Computed values

[DFT (r2SCAN)] ordered In0.2Ga0.6Al0.2P (R3m, No. 160): hole effective mass (harmonic mean over directions) = 0.316 m0
[PBEsol+D3] MgAs2O4 (C2/m, No. 12) (remark: doubtful): hole effective mass (harmonic mean over directions) = 1.720 m0